First-principles data

When Fe6PtPdAg2 [No. 99] is calculated with r2SCAN, the total magnetic moment per atom is 1.9 μB/atom.

We ran PBEsol on Ta2W2Co [No. 139] (on the lattice of Ta2W2Ru) and found that its density of states within about 0.2 eV of the Fermi energy is 0.748 states/eV per atom, its spin polarization P close to the Fermi level is 19.74 %, its Hill shear modulus is 85.06 GPa, its Hill Young's modulus E_H is 225.6 GPa, its c11 is 342.8 GPa and its c12 is 192.8 GPa.